First-principles data

- BSG dielectric containing four boron atoms per 15 silicon atoms (represented by Si$_{30}$B$_8$O$_{72}$), reaction Si-O + NH3 → Si-NH2 + H-O of one molecule with one Si-O bond, site selected as typical, Si–O distance 1.61 Å, first shell of 4 O for the attacked Si and 2 Si for the leaving O, Si–O–Si = 144°: r²SCAN+rVV10 (remark: this method missed its lab check on reaction energies; the glass is a bond-switching model) reaction energy (from the free gas and the empty glass, negative if favourable) 0.74 eV
- loss of one Cl ligand from Al(CH$_3$CH(CH$_2$)CH$_3$)Cl$_2$* to form Al(CH$_3$CH(CH$_2$)CH$_3$)Cl* and Cl* on Ni$_2$Al$_3$(10$\bar{1}$1) with Al termination: optB88-vdW//rev-vdW-DF2 (remark: this method puts whole depositions too far uphill) reaction energy (each species adsorbed separately) 0.22 eV
- surface reaction between WCl$_6$* and AlH$_3$* giving WCl$_5$* and AlH$_3$Cl* on tungsten (110): rev-vdW-DF2 (remark: this method puts whole depositions too far uphill) reaction energy (each species adsorbed separately) -3.93 eV
- glassy Hf$_2$Si$_2$O$_5$N$_2$, reaction Hf-N + HCl → Hf-Cl + H-N of one molecule with one Hf-N bond, at one 2.17 Å bond picked as typical, with the attacked Hf bonded to 3 N and 5 O, and the leaving N to 1 Si and 3 Hf at angles of 90°, 109° and 125° to the bond: PBE0-D3(BJ) on r²SCAN+rVV10 geometries (remark: the same calculation in r2SCAN+rVV10 missed its lab check on reaction energies; a learned potential made the glass; other bonds change too; the search is unsure in glasses with a metal; the molecule falls apart with no barrier; the attacked bond doesn't fully break) reaction energy (from the free gas and the empty glass, negative if favourable) 1.40 eV
- elementary step Si$_3$H$_8$* → SiH$_3$SiH$_2$SiH$_2$* + H* on the Cl-precovered (6.3 per nm²) Si-terminated PtSi(011) surface, axes b < a < c, A = 1.58 nm²: rev-vdW-DF2 (remark: not checked against measurements; the surface itself rearranges) reaction energy (each species adsorbed separately) 0.16 eV
- SiH$_4$* → SiH$_3$* + H* on Co/Si-terminated CoSi(100) with 3.4 preadsorbed CO per nm², A = 1.17 nm²: RPBE//rev-vdW-DF2 (remark: not checked against measurements; it may split as it lands) reaction energy (each species adsorbed separately) -0.19 eV
- reaction Cu(acac)* → Cu(CH3C(O)CHC(CH2)O)* + H* on Al/Cu-terminated θ-CuAl2(101), acac: acetylacetonate: rev-vdW-DF2 (remark: this method puts whole depositions too far uphill) reaction energy (each species adsorbed separately) 0.29 eV
- SiH$_2$CH$_3$(a) → CH$_3$(a) + SiH$_2$(a), Ti$_5$Si$_3$(0001), Si/Ti termination: r²SCAN+rVV10//rev-vdW-DF2 (remark: not checked against measurements; run without spin, with rev-vdW-DF2's change with spin added; the program warned about an electronic state) reaction energy (each species adsorbed separately) -0.15 eV